Task: estimate the r²SCAN result for NdPd2As2 (space group I4/mmm).
Answer: Nd 5d PDOS at EF (states/eV/Nd atom) 0.35, Pd 4d PDOS at EF (states/eV/Pd atom) 0.21, As 4s PDOS at EF (states/eV/As atom) 0.035 and As 4p PDOS at EF (states/eV/As atom) 0.24

Task: estimate the r²SCAN result for Ca7Pt2Ag2 (space group Imm2).
Answer: enthalpy of formation -0.54 eV atom⁻¹